Calculated properties

crystal & symmetry & theory & calculated band gap [eV] \\
\hline
PdCd2Na3O6 & C2/m & DFT (r2SCAN) & 0.00 \\
Pt5Ni & P-62m & hybrid DFT (HSE06) & 0.00 \\